DFT results

formula & space group & case & method & Bader charge of Ge (ground state) [e] & change in the Bader charge of Ge (from the perfect crystal) [e] \\
\hline
diamond-cubic Ge & Fd-3m & Al on Ge's site, at the measured lattice, charge -1, atom: Ge with 1 Al at 2.44 Å and 3 Ge at 2.44 Å, 2.4 Å from the defect & DFT (r2SCAN) & -0.47 & -0.47 \\